DFT results

Task: estimate the DFT-PBEsol result for the (100) surface of Zr2CN (P4/nmm) (6.5 Å film).
Answer: average DOS within approximately ±0.2 eV of the Fermi level 0.462 states/eV per atom

Q: What does DFT (LDA) give for a 2D slab of MoReS4 (Cm) (2-layer)?
A: The average DOS within approximately ±0.2 eV of the Fermi level is 0.432 states/eV per atom.

Q: What does DFT-PBEsol give for the (111) surface of L12 Au3Ag (Pm-3m) (4.7 Å film)?
A: The average DOS within approximately ±0.2 eV of the Fermi level is 0.290 states/eV per atom.

Task: estimate the DFT (r2SCAN) result for a slab model of the (110) surface of NiAl (roughly 12 Å in thickness, outermost Al sites occupied by Sn).
Answer: average DOS within approximately ±0.2 eV of the Fermi level 0.487 states/eV per atom

Q: What does DFT-PBEsol give for Fe2P-type Pt2Ge (10-10) (P-62m) (thickness t = 11.7 Å)?
A: The average DOS within approximately ±0.2 eV of the Fermi level is 0.314 states/eV per atom.

Q: What does DFT-PBEsol give for NiCuAl (I4mm)?
A: The average DOS within approximately ±0.2 eV of the Fermi level is 0.446 states/eV per atom, the mean Fermi velocity ⟨vF⟩ is 6.587 10⁵ m/s, the C11 is 170.9 GPa, the C12 is 174.8 GPa, the C13 is 148.5 GPa and the C33 is 211.3 GPa.

Task: estimate the rev-vdW-DF2 result for CuSnAs2 (110) (I-42d) (thickness t = 8.2 Å).
Answer: average DOS within approximately ±0.2 eV of the Fermi level 0.463 states/eV per atom

Q: What does DFT (LDA) give for a slab model of the (100) surface of TaW (roughly 8 Å in thickness, outermost Ta sites occupied by Mo)?
A: The average DOS within approximately ±0.2 eV of the Fermi level is 1.199 states/eV per atom.